Computed values

r2SCAN meta-GGA run on cubic titanium trialuminide, Ti-site Pb (PbTi), 25% Pb substitution finished: unit-cell edge length a = 4.050 Å, average of the 12 shortest interatomic distances from the doping site = 2.944 Å, volume change per atom = 7.342 %
DFT (PBEsol) run on Mg2Fe3P (space group R-3m, rhombohedral), Mg-site In (InMg), 6.25% In substitution (remark: not the ground state) finished: unit-cell edge length a = 4.902 Å, lattice constant c = 11.06 Å, average of the 16 shortest interatomic distances from the doping site = 2.854 Å, volume change per atom = 0.416 %
r2SCAN meta-GGA run on Cd7S2Te5 (space group R3m, rhombohedral) finished: unit-cell edge length a = 4.500 Å, lattice constant c = 77.28 Å
r2SCAN meta-GGA run on Ti2InN (space group P63/mmc), Pd substituting for Ti, 1 in 16 finished: unit-cell edge length a = 3.089 Å, lattice constant c = 14.00 Å, average of the 3 shortest interatomic distances from the doping site = 2.558 Å, volume change per atom = 1.137 %
r2SCAN meta-GGA run on WPt3Ag2 (space group P4/mmm, tetragonal) finished: unit-cell edge length a = 2.811 Å, lattice constant c = 12.11 Å, calculated density = 17.09 g cm⁻³, ⟨dNN⟩ = 2.765 Å, mean interatomic distance between silver and its 12 nearest neighbouring atoms = 2.865 Å
DFT (PBEsol) run on LaP5 (space group P21/m), Ba substituting for La, 25% Ba (remark: doubtful: this method may have relaxed the cell to another structure than the given one) finished: unit-cell edge length a = 4.738 Å, unit-cell parameter b = 9.654 Å, lattice constant c = 5.676 Å, average of the 10 shortest interatomic distances from the doping site = 3.212 Å, volume change per atom = 3.414 %
r2SCAN meta-GGA run on NbMoS3Se, Se-site Br (BrSe) in a sheet, 1 out of 6 finished: unit-cell edge length a = 3.314 Å, unit-cell parameter b = 5.743 Å, vertical height h between the lowest and highest atoms = 3.351 Å, average of the 3 shortest interatomic distances from the doping site = 2.661 Å, relative variation of the area per atom = -0.015 %
DFT (PBEsol) run on BaSi2 (space group C2/m), Ga substituting for Si (site 2 of 2), 1 in 16 finished: unit-cell edge length a = 12.21 Å, unit-cell parameter b = 4.185 Å, lattice constant c = 7.226 Å, average of the 3 shortest interatomic distances from the doping site = 2.509 Å, volume change per atom = 1.119 %